rev-vdW-DF2//r2SCAN+rVV10 run on α-cristobalite SiO₂(101) with a single-silanol density of 4.9 nm⁻², reaction O-InMe2* + MeNH2 → O-InMe(NHMe)* + CH4 (co-reactant's ligand exchange; following O-H* + InMe3 → O-InMe2* + CH4; the grafted In is bonded to one O and one OH of the surface), 1.63 nm² surface cell (remark: r2SCAN+rVV10 missed its lab check on barriers) finished: activation barrier (from the adsorbed state) = 1.17 eV, transition-state energy (relative to the separated reactants) = 0.18 eV